DFT results

According to DFT-r2SCAN, rhombohedral HfZr2N (R-3m) has a distance between the nearest zirconium and nitrogen atoms of 2.28 angstrom and a distance between the nearest hafnium and zirconium atoms of 3.22 angstrom. At the DFT-r2SCAN level, monoclinic Mg3Ag4Sn2 (C2/m) shows a cell volume per atom of 21.1 Å3/atom. According to DFT-r2SCAN, tetragonal La2Ga2Al (P4/mbm) has a cell volume per atom of 25.2 Å3/atom. According to r2SCAN+rVV10, C19H16O (Cc) has a formation energy per atom of -0.04 eV atom⁻¹. At the r2SCAN+rVV10 level, Cs2Pb2UTe6 (C2/m) shows a convex hull distance ΔE_hull of 97 meV per atom, a cohesive energy of 3.40 eV atom⁻¹, a crystal density of 5.89 g cm⁻³ and a formation enthalpy with spin-orbit coupling of -0.774 eV atom⁻¹. According to r2SCAN+rVV10, LaAs (Pm-3m) has an optical dielectric constant (real part, 633 nm) of 13 and an absorptive part ε_2 of the complex permittivity for 633 nm light of 4.1. At the DFT-r2SCAN level, tetragonal Cu3Au12Al (P4/mmm) shows a DOS(E_F) of 0.31 per eV per atom. According to DFT-r2SCAN, tetragonal Cu3CrS4 (I-42m) has a Cu 3d contribution to N(E_F) in states per eV per Cu atom of 0.42, a Cr 3d contribution to N(E_F) in states per eV per Cr atom of 0.55 and a S 3p contribution to N(E_F) in states per eV per S atom of 0.40. According to DFT-r2SCAN, orthorhombic InF3 (indium fluoride) (Pnma) has an effective electron mass in the a direction of 0.50 m₀, an electron effective mass along the b axis of 0.51 m₀ and an effective electron mass in the c direction of 0.52 m₀. At the DFT-r2SCAN level, Al2Te2O7 (C2/c) shows a hole effective mass m_h* at 16° to the [10−1] axis of 0.44 m₀, a hole effective mass m_h* at 9° to the [101] axis of 8.5 m₀ and a hole mass along the b-axis of 21 m₀. At the r2SCAN+rVV10 level, monoclinic Y5Se5S2 (C2/m) shows a S-site V_zz of -1.68 ×10²¹ V/m², an electric field gradient asymmetry η at the sulfur nucleus of 0.39, an unsigned quadrupole coupling constant (QCC) of S of 2.82 MHz and a highest-frequency S NQR line of 1.44 MHz. At the DFT-r2SCAN level, LuRh4B4-type TmRh4B4 shows an average Bader volume of Tm of 13.4 Å^3, an average Bader volume of Rh of 14.8 Å^3 and an average Bader volume of B of 7.7 Å^3.